First-principles data

BeCN₂ (space group I4̄m2) (+4.5% biaxial strain in the (001) plane, other dimensions held) was studied in optB86b-vdW, where its calculated band gap equals 3.82 eV.
Within EV93, CsK₂Cu₃As₂ (space group R3̄m) (at 8 GPa) is found to have a calculated band gap of 0.64 eV.
Within BEEF-vdW, KGaSn (space group P63/mmc) (remark: doubtful: the smearing may have much effect on the result; without LO-TO splitting) is found to have a top zone-centre optical mode of 189 cm-1.
Within HSEsol, Ti₃Sn (space group Pm3̄m) (+1% uniaxial strain along [111], other dimensions held) (remark: without LO-TO splitting) is found to have a top zone-centre optical mode of 265 cm-1.
SbSeCl (space group C2/m) (+3% biaxial strain in the (100) plane, other dimensions held) was studied in HISS+SOC, where its calculated band gap equals 1.66 eV.
Within Hartree-Fock, CsNdS2 (space group P63/mmc) (at 2 GPa) is found to have a magnetic moment per atom of 0.75 μB per atom.
Within r2SCAN, Ta₂NbMo₃ (space group R3̄m) is found to have a basal-plane resistivity due to electron-phonon scattering at room temperature of 27.42 μΩ cm, an e-ph resistivity at room temperature (I ∥ c) of 33.85 μΩ cm, a λ_ep of 0.504 and a mean free path l_e of conduction electrons at room temperature of 4.632 nm.
SrIrZn₂ (space group R3m) (-4.5% biaxial strain in the (0001) plane, other dimensions held) was studied in SG4, where its DOS near E_F (about ±0.2 eV) equals 0.401 states/eV per atom, its mean carrier speed at the Fermi energy equals 4.211 10⁵ m/s, its energy relative to the unstrained structure equals 70.51 meV/atom and its mean in-plane stress σ_∥ (positive = tensile) equals -11.78 GPa.
Within r2SCAN, VB₄ (space group Immm) (remark: without LO-TO splitting) is found to have a top zone-centre optical mode of 876 cm-1.
PdAg7 (space group Fm-3m) (on the lattice of PdZn7) was studied in SG4, where its calculated band gap equals 0.00 eV.
Within LDA (VWN), Pd (+3.6% uniaxial strain along [110], other dimensions held) is found to have a DOS near E_F (about ±0.2 eV) of 2.316 states/eV per atom, a mean carrier speed at the Fermi energy of 2.825 10⁵ m/s, a free-carrier plasma energy averaged over all directions of 7.104 eV and a mean ρ_0 × λ over crystal directions of 4.279 10⁻¹⁶ Ω m². In experiments on unstrained Pd (Fm-3m), the plasma energy is 6.5 eV (crystalline, Drude fit).
Within HSE06, CsMg4PAs2 (space group P4/mmm) is found to have a calculated minimum direct band gap of 2.026 eV.
NbPd6Sb (space group P4/mmm) was studied in r2SCAN+SOC, where its ΔH_f equals -0.37 eV per atom.
KAg₂PO₄ (space group I4̄2m) was studied in r2SCAN+D4, where its harmonic mean of the directional hole effective masses equals 1.116 m0.
Within PET-OMAD-S (machine-learned potential), Ru3CuAl4 (space group P4/mmm) is found to have an atomic volume of 13.1 Å3/atom.
Mo₃AsP₂ (space group P6̄m2) was studied in PBEsol, where its basal-plane ρλ equals 12.02 10⁻¹⁶ Ω m², its ρλ along the c-axis equals 9.475 10⁻¹⁶ Ω m², its isotropic Poisson ratio (VRH) equals 0.253, its longitudinal acoustic velocity (polycrystalline average) equals 7.087 km/s, its transverse sound velocity v_t of the polycrystalline aggregate equals 4.074 km/s and its Debye temperature (elastic) equals 550.4 K.
Sc2Ni2Pb (space group Immm) was studied in PET-OMat-S (machine-learned potential), where its lowest optical-branch frequency at the BZ center (negative for an imaginary mode) equals 68.65 cm-1.
InGa₂AlSb₄ (space group I4̄) was studied in PET-OMat-S (machine-learned potential), where its arithmetic mean of the Voigt and Reuss shear moduli equals 25.20 GPa, its isotropic Young's modulus in the Voigt–Reuss–Hill (VRH) scheme equals 63.55 GPa, its c11 equals 67.64 GPa, its c12 equals 32.82 GPa, its c13 equals 32.82 GPa and its c33 equals 66.69 GPa.
Within SevenNet-l3i5 (machine-learned potential), BaIr2BP (space group I4mm) is found to have an atomic volume of 19.0 Å3/atom.
TiPtCu₄ (space group F4̄3m) (+1.5% shear strain between [110] and [001]) was studied in r2SCAN, where its nearest-neighbor distance averaged over all atoms equals 2.500 Å, its shortest Pt–X distance (X in the first shell) equals 2.773 Å and its longest Pt bond length in the first coordination shell equals 2.945 Å.
B₇N₆P (space group R3m) was studied in r2SCAN, where its DOS near E_F (about ±0.4 eV) equals 0.055 states/eV per atom.
MoAlB₄ (space group Immm) was studied in PBEsol, where its lowest optical-branch frequency at the BZ center (negative for an imaginary mode) equals 197.4 cm-1, its λ_ep equals 0.828 and its mean free path l_e of conduction electrons at room temperature equals 3.893 nm.
NaZnAs (space group P6̄m2) was studied in r2SCAN, where its atomic volume equals 22.5 Å3/atom.
Within rigid-ion Morse (force field), alpha-Li₂O (+3% uniaxial strain along [001]) is found to have an energy relative to the unstrained structure of 2.574 meV/atom and a uniaxial stress (tension positive) of 3.442 GPa.
Within HSE06, K₂CaZnSTe₂ (space group Cm) is found to have a calculated band gap of 2.85 eV.
D022 NbAl₃ was studied in r2SCAN (remark: doubtful), where its ab-plane unscreened plasma frequency equals 1.607 eV and its ρλ along the c-axis equals 71.61 10⁻¹⁶ Ω m².
ZnAl2O4 spinel (space group Fd-3m) (-2% biaxial strain in the (110) plane) was studied in optB88-vdW, where its calculated minimum direct band gap equals 4.081 eV.
Within r2SCAN, Mg₃Ga₃Si₂TaO₁₄ (space group P321) (remark: without LO-TO splitting) is found to have a top zone-centre optical mode of 1021 cm-1.
RuIr₃ (space group I4/mmm) was studied in vdW-DF3-opt2, where its DOS near E_F (about ±0.2 eV) equals 0.959 states/eV per atom and its mean carrier speed at the Fermi energy equals 6.374 10⁵ m/s.
ScHfSnN (space group P3̄m1) was studied in HSE06, where its lowest optical-branch frequency at the BZ center (negative for an imaginary mode) equals 64.78 cm-1.
InAl3N2P2 (space group P3m1) was studied in PET-OMat-S (machine-learned potential), where its c44 equals 41.70 GPa, its isotropic Poisson ratio (VRH) equals 0.294, its hardness (Vickers, empirical estimate) equals 6.890 GPa, its longitudinal acoustic velocity (polycrystalline average) equals 6.566 km/s, its transverse sound velocity v_t of the polycrystalline aggregate equals 3.545 km/s and its Debye temperature (elastic) equals 464.3 K.
Within PBEsol, HfPt2Au (space group I4/mmm) (-0.5% biaxial strain in the (001) plane) is found to have an atomic volume of 16.3 Å3/atom.